At the HSE06 on r²SCAN geometries level, a Ga atom (bonded to 4 O; 2.94 Å from the defect) at interstitial H (charge +1; as a hydroxyl; nearest metals Zn at 2.3 Å, Zn at 2.4 Å, In at 2.6 Å, Zn at 2.7 Å and Ga at 2.9 Å) in low-density a-InGaZnO₄ (ρ = 4.75 g/cm³) (remark: such values missed their lab check; a learned potential made the glass) shows a ⁷¹Ga quadrupole coupling C_Q (eQV_zz/h) of -19.5 MHz.